zinc-blende cadmium(II) sulfide (-1.5% biaxial strain parallel to (110), zero out-of-plane strain) was studied in PBEsol (remark: doubtful), where its average high-frequency dielectric constant equals 6.389 and its orientationally averaged refractive index in the long-wavelength limit equals 2.528. As measured, unstrained CdS (hawleyite, F-43m) has a refractive index of 2.5 (at 589 nm). As measured, unstrained CdS (zincblende, F-43m) has an electronic permittivity of 5.27.
rhombohedral ordered Mg0.6Zn0.4O [R-3m] (-4.5% biaxial strain parallel to (0001), zero out-of-plane strain) was studied in PBE, where its theoretical band-gap energy equals 2.6 eV.